Calculated properties

MoS2, 6 layers, stacked AbA BcB AbA CaC BcB CaC, sites lettered from the bottom, anions in capitals; HSE06 on r2SCAN+rVV10 geometries (remark: not checked against measurements); valence band maximum relative to the vacuum above (at Γ) -5.692 eV; share of the valence band maximum on layer 1 from the bottom 9 %; share of the valence band maximum on layer 2 from the bottom 37 %; share of the valence band maximum on layer 3 from the bottom 35 %; share of the valence band maximum on layer 4 from the bottom 15 %; share of the valence band maximum on layer 5 from the bottom 4 %
substitutional In on the Ta site in amorphous Ta4N, mean over sites; RPBE on r2SCAN geometries (remark: not checked against measurements; a learned potential made the glass; only 2 sites gave a value; sites were chosen for an easy hop of the host's atom); binding energy to a neighbouring Ta vacancy (positive if they attract) 0.19 eV; barrier to hop into a neighbouring Ta vacancy 0.72 eV; activation energy of the vacancy hop relative to Ta's own (barrier difference less binding) -0.49 eV
2×1-reconstructed Si(100) slab with both atoms of every dimer singly F-terminated, Al atom (bonded to 2 C and Cl, and to F of the surface) of intact adsorbed AlMe2Cl, coverage 0.85 per nm²; HSE06 ΔSCF on r2SCAN+rVV10 geometries (remark: not checked against measurements; at best metastable, as a reacted form is lower); core-level Al 2p3/2 binding-energy shift (relative to Al bonded to 2 C and Cl in gaseous AlMe2Cl) -0.92 eV
elemental tantalum [Im-3m, cubic], randomly distributed substitutional Pd on Ta sites, 12.0 per 100 lattice sites; PBEsol; density of states at the Fermi level 0.94 states/(eV atom)
alpha-quartz silicon(IV) oxide, Zr-Li pair (Zr_Si–Li_i), charge 0, spin 1/2, about C2 symmetry, nucleus: Zr with 4 O at 1.95 to 2.08 Å, part of the defect and with the most spin; r2SCAN on HSE06 geometries; net spin on the atom (in its Voronoi cell) 0.661 electrons
polar orthorhombic Pca21 phase of Hf0.5Zr0.5O2 with sulfur on 1.56% of the anion sites, stress-free, one quasi-random Hf16Zr16O63S cell, single domain, axis 1 the long one and 3 along the polarization as counted from fluorite; HSE06 (remark: not checked against measurements); elastic constant C11 360 GPa; elastic constant C22 397 GPa; elastic constant C33 385 GPa; elastic constant C23 128 GPa; elastic constant C13 99 GPa; elastic constant C12 140 GPa
clean AlN(10-10) surface, ordered monolayer of the carboxylic acid C7H6O2 (R-COOH → RCOO* + H*, R = phenyl, H* on a surface anion), 2.59 molecules per nm², 2 per cell; rev-vdW-DF2 (remark: not checked against measurements); reaction energy per molecule (from the uncoated surface and the gas, negative if favourable) -4.79 eV; reaction energy per area (from the uncoated surface and the gas, negative if favourable) -12.4 eV/nm²
WOCl4 + CH3SH → WO(CH3S)Cl3 + HCl (gas-phase protonolysis); transition-state theory with Eckart tunneling on CCSD(T)//ωB97X-D3(BJ) (remark: the same calculation in ωB97M-V missed its lab check on rates; its basis overbinds saddles with such heavy atoms, so the barrier is probably too low); log10 of the rate constant in cm³ molecule⁻¹ s⁻¹ (100 °C, high-pressure limit) -17.0; log10 of the rate constant in cm³ molecule⁻¹ s⁻¹ (200 °C, high-pressure limit) -16.4; log10 of the rate constant in cm³ molecule⁻¹ s⁻¹ (300 °C, high-pressure limit) -16.0; log10 of the rate constant in cm³ molecule⁻¹ s⁻¹ (400 °C, high-pressure limit) -15.7
monoclinic HfO2 [P21/c], C on O's site next to Sr on Hf's site, charge -1, spin 1/2, on the O site with 3 Hf at a mean 2.08 Å, about C1 symmetry, nucleus: Hf with 7 O at 2.04 to 2.23 Å, 3.11 Å from the atom with the most spin; HSE06 (remark: the isotropic part lacks core polarization); principal ¹⁷⁷Hf hyperfine value (smallest in size) 21.8 MHz; principal ¹⁷⁷Hf hyperfine value (middle in size) 22.3 MHz; principal ¹⁷⁷Hf hyperfine value (largest in size) 27.0 MHz
HfO2, polar orthorhombic Pca21 structure, O sublattice 3.12% vacant with no charge compensation, (111) film at +2% biaxial strain, Hf32O62 cell, uniform polarization reversal through the tetragonal structure; LDA (remark: not checked against measurements; the tetragonal structure is distorted); switching barrier 67.0 meV per formula unit; energy of the reversed state relative to the start, with the dopants left in place 2.0 meV per formula unit; spontaneous polarization (half the charge switched along c) 53.5 μC/cm²
bare anatase TiO2(101), band of the Mo-O stretch of O bonded to Mo (one mode per cell) at the reacting site after the step MoO2Cl2 → MoO2Cl* + Cl*, 1.2 nm² cell; rev-vdW-DF2 (remark: not checked against measurements; the product may have lower forms); infrared intensity (per cell, field normal to the surface) 47 km/mol
TS1 for In–As bond cleavage in In(OH)2(H2O)-AsH2 (InAs cluster model) by aqueous OH⁻, 1 further explicit water, etchant at 1 mol/L, hydrolysis; at this point: In-As breaks; B3LYP-D4/C-PCM; In-As distance (bond to the leaving group) 3.603 Å; magnitude of the imaginary frequency 71 cm-1
a-CaMgSi2O6, reaction Si-O + HF → Si-F + H-O of one molecule with one Si-O bond, at one 1.65 Å bond picked as typical, with the attacked Si bonded to 4 O, and the leaving O to 2 Si at an angle of 121° to the bond; r2SCAN on r2SCAN+rVV10 geometries (remark: barely checked against measurements; a learned potential made the glass; other bonds change too; probably about 0.2 eV too low, to judge by coupled cluster on molecules; the search is unsure in glasses with a metal; includes the molecule's move from another atom, where it may react more easily); activation barrier (from the molecule's lowest state beside the bond) 1.80 eV
adsorbed Ru monomer on Cl-modified Ir(111) (¼ ML Cl); RPBE (remark: the same calculation in r2SCAN+rVV10 missed its lab check on metal adatoms; a lower site may have been missed; the adatom is metastable, as it's lower once it enters or rearranges the surface; the added element's arrangement is assumed); adsorption energy from the free atom (negative if bound) -5.462 eV
amorphous In-Ga-Zn-O (In:Ga:Zn = 2:1:2), Zn atom (neighbours O at 1.87, 1.95, 1.98 and 1.99 Å; nearest metal Zn at 2.59 Å; 2.16 Å from the defect) at an O vacancy with one H 3.8 Å away (charge 0; as H on metal; the missing O was bonded to 2 In and 1 Zn; the metals nearest to the vacant site are Zn at 1.6 Å, Ga at 1.8 Å, Zn at 2.2 Å, Zn at 3.1 Å and In at 3.1 Å); LAK on r2SCAN geometries (remark: a learned potential made the glass; this form is never the stable one in HSE06); net s spin on the atom (in its PAW sphere) -0.003 electrons; net p spin on the atom (in its PAW sphere) -0.003 electrons; net d spin on the atom (in its PAW sphere) 0.003 electrons
amorphous In-Ga-Zn oxide (In:Ga:Zn = 2:3:1), Ga atom (bonded to 4 O; 3.08 Å from the defect) at an O vacancy holding one H (charge -1; as H on metal; the missing O was bonded to 1 In, 1 Ga and 1 Zn; nearest metals In at 1.8 Å, Zn at 2.1 Å, Ga at 2.3 Å, In at 3.2 Å and In at 3.3 Å); r2SCAN (remark: not checked against measurements; a learned potential made the glass; it may ionize in a larger cell; metals trap two of the electrons, and in HSE06 such forms are almost never as stable as charge +1; includes a lasting rearrangement of the glass; without the cell's charged background, about 0.2 eV higher per unit of positive charge; with the core hole its sign may differ); initial-state Ga 1s binding-energy shift (relative to its element's mean in the defect-free film) -0.19 eV; initial-state Ga 1s binding-energy shift (relative to the same atom without the defect) -0.11 eV
amorphous Ga-Zn-O with Ga:Zn = 2:1, O atom (bonded to 1 Ga and 2 Zn; to 1 Ga and 3 Zn without the defect; 3.00 Å from the defect) at an O vacancy with one H 2.5 Å away (charge -1; as H on metal; the missing O was bonded to 2 Ga and 2 Zn; the metals nearest to the vacant site are Zn at 1.6 Å, Ga at 2.1 Å, Ga at 2.2 Å, Zn at 2.4 Å and Ga at 3.6 Å); r2SCAN (remark: such values missed their lab check; a learned potential made the glass; metals trap two of the electrons); quadrupole coupling C_Q of ¹⁷O 4.28 MHz; field-gradient asymmetry η 0.69
amorphous In-Zn-O with In:Zn = 1:2, H atom (neighbours Zn at 1.65 Å (which has 4 O), In at 1.85 Å (4 O); nearest O at 2.57 and 2.69 Å) at an O vacancy with one H 2.4 Å away (charge 0; as H on metal; the missing O was bonded to 2 In and 1 Zn; the metals nearest to the vacant site are In at 1.8 Å, Zn at 1.8 Å, In at 2.4 Å, In at 3.1 Å and Zn at 3.7 Å); LAK on r2SCAN geometries (remark: not checked against measurements; a learned potential made the glass; this form is never the stable one in HSE06); isotropic ¹H hyperfine coupling 18.6 MHz; principal ¹H hyperfine value (smallest in size) 16.8 MHz; principal ¹H hyperfine value (middle in size) 17.0 MHz; principal ¹H hyperfine value (largest in size) 21.8 MHz
MoF5* → MoF4* + F* step on Mo3Si(110) with Si termination and 14.8 F per nm² preadsorbed, 1.35 nm² cell; r2SCAN+rVV10//rev-vdW-DF2 (remark: the same calculation in rev-vdW-DF2 missed its lab check on clean surfaces' barriers; the layer has a lower arrangement that the search missed; the surface itself rearranges; the layer rearranges into a higher form than its reference, and a lower one may exist; may include a further rebuilding of the surface; only an estimate, as no saddle converged; it binds differently on the clean surface); energy of the transition state less that on the clean surface, both relative to the gas 3.18 eV
Ru [P63/mmc], Mn-N pair (Mn on Ru's site and interstitial N), 96-site supercell, 1.90 Å apart, sharing 2 host neighbours, N beside 5 Ru; r2SCAN (remark: the functionals find different magnetic states); magnetic moment of Mn 3.02 μB; magnetic moment of N 0.05 μB
aqueous [Sc(C2H4NO2)2(H2O)3]⁺, capped octahedral, singlet, ligand bound by 2 amine N and 2 carboxyl O; ligand, in any protonation state: glycinate; B3LYP-D4/C-PCM with no outer waters; shortest bond length from Sc to the ligand's carboxyl O 2.086 Å; longest bond length from Sc to the ligand's carboxyl O 2.095 Å; shortest bond length from Sc to the ligand's amine N 2.314 Å; longest bond length from Sc to the ligand's amine N 2.320 Å; shortest bond length from Sc to water 2.232 Å; longest bond length from Sc to water 2.261 Å
La-substituted Pbca ZrO2 (antipolar orthorhombic), La/(all cations) = 6.25%, compensating O vacancy site fraction = 1.56%, clamped to the polar phase's (001) plane at +1% biaxial strain, in its own lowest orientation, one quasi-random Zr30La2O63 cell; PBEsol (remark: not checked against measurements); shortest edge of the pseudocubic cell 5.018 Å; middle edge of the pseudocubic cell 5.127 Å; longest edge of the pseudocubic cell 5.337 Å
Ge(110) surface with each topmost Ge atom bonded to one H atom, etch step (*Ge)(*GeH)2GeH + I(g) → (*Ge)(*GeH)2Ge• + HI(g) (I• taking H), 1.36 nm² cell; r2SCAN+rVV10 (remark: not checked against measurements; without the halogen atom's spin-orbit coupling); adsorption energy before reaction (negative if bound) -0.69 eV; reaction energy (from the separated reactants to the separated products) -0.26 eV
cubic yttrium sesquioxide [Ia-3, cubic], Zn hopping between interstitial positions, path: the lowest for long-range travel, charge +2; HSE06 (remark: not checked against measurements); lowest principal value of the saddle's elastic dipole less the ground state's orientation average (positive if it expands the crystal) -10.0 eV; middle principal value of the saddle's elastic dipole less the ground state's orientation average (positive if it expands the crystal) -0.2 eV; highest principal value of the saddle's elastic dipole less the ground state's orientation average (positive if it expands the crystal) 1.4 eV
hexagonal La2O3 [P-3m1], Si on La's site next to Y on La's site, charge 0, spin 1/2, about Cs symmetry, nucleus: Y with 7 O at 2.19 to 2.96 Å and 1 Si at 3.19 Å, part of the defect and with the most spin; PBEsol on HSE06 geometries (remark: this charge is never the stable one); net spin on the atom (in its Voronoi cell) 0.120 electrons
amorphous In-Ga-Zn oxide (In:Ga:Zn = 5:1:6), In atom (bonded to 4 O and 1 H; to 5 O without the defect; 1.88 Å from the defect) at an O vacancy holding one H (charge -1; as H on metal; the missing O was bonded to 3 In and 1 Zn; nearest metals Zn at 1.7 Å, In at 1.9 Å, In at 2.7 Å, Zn at 3.1 Å and In at 3.2 Å); HSE06 on r2SCAN geometries (remark: such values missed their lab check, which had only other elements; a learned potential made the glass; metals trap two of the electrons, and in HSE06 such forms are almost never as stable as charge +1); quadrupole coupling C_Q of ¹¹⁵In 237 MHz
amorphous InGaZnO4 with 6.9 OH per nm², band of the Si-H stretch of SiH3 bonded to O (the 2nd highest in wavenumber of 3 such; one mode per cell) at the reacting site before the step O-H* + O-SiH3* → (O)2SiH2* + H2 (earlier: SiH3(NiPr2) binds at O-H and loses NiPr2 as HNiPr2), 1.2 nm² cell; rev-vdW-DF2 (remark: not checked against measurements; one small patch, and a learned potential made the glass); infrared intensity (per cell, field normal to the surface) 27 km/mol
GaAs [F-43m], cleavage through a sheet of interstitial H in the (110) plane, 4.4 H per nm² or 1 per primitive cell of the plane, neutral cell, cut between atomic planes 2.00 Å apart, with Ga and As outermost on both sides; r2SCAN (remark: the guests' form in the crystal is probably only metastable; on a k-mesh that may miss the band edges); calculated band gap (at a rigid opening of 0.25 Å) 0.00 eV; calculated band gap (at a rigid opening of 0.45 Å) 0.00 eV; calculated band gap (at a rigid opening of 0.65 Å) 0.00 eV; calculated band gap (at a rigid opening of 0.9 Å) 0.00 eV; calculated band gap (at a rigid opening of 1.4 Å) 0.00 eV; calculated band gap (at a rigid opening of 2.2 Å) 0.00 eV
amorphous Ga-Zn-O with Ga:Zn = 5:1, O atom (neighbours Ga at 1.80 Å (which has 4 O), Ga at 1.82 Å (5 O), Zn at 2.09 Å (5 O); 3.04 Å from the defect) at an O vacancy (charge +2; the missing O was bonded to 3 Ga; nearest metals Ga at 2.6 Å, Ga at 2.7 Å, Ga at 2.8 Å, Ga at 3.0 Å and Ga at 3.4 Å); LAK on r2SCAN geometries (remark: such values missed their lab check; a learned potential made the glass); quadrupole coupling C_Q of ¹⁷O 4.67 MHz; field-gradient asymmetry η 0.85
a-GeS2, reaction S-S + NH3 → S-NH2 + H-S of one molecule with one S-S bond, at one 2.06 Å bond picked as typical, with the attacked S bonded to 1 S and 1 Ge, and the leaving S to 1 S and 1 Ge at an angle of 94° to the bond; rev-vdW-DF2 on r2SCAN+rVV10 geometries (remark: barely checked against measurements; a learned potential made the glass; probably about 0.2 eV too low, to judge by coupled cluster on molecules; the highest of 2 saddles; includes a lasting rearrangement of the glass); transition-state energy (relative to the free gas and the empty glass) 1.75 eV
the aqueous cleavage of the Si-O bond of Si-OH at a corner of the cage Si4O6, whose other corners bear H (a cluster model of SiO2) by HF, 3 further explicit waters, etchant at 1 mol/L, associative path; ωB97M-V/SMD//B3LYP-D4 (remark: this method missed its lab check; the change with temperature is unreliable); Gibbs energy barrier at 80 °C (largest rise from the reactants or any minimum reached first) 55.2 kJ/mol; log10 of the Eyring rate per bond in s⁻¹ (80 °C, 1 mol/L of etchant) 4.7
an extra In atom in amorphous In2O3, charge +3, Fermi level at mid-gap, mean over cells' lowest sites; r2SCAN (remark: not checked against measurements; a learned potential made the glass; the glass settled further in some cells); solution energy (against bulk In) -4.00 eV; solution energy (against a free In atom) -6.40 eV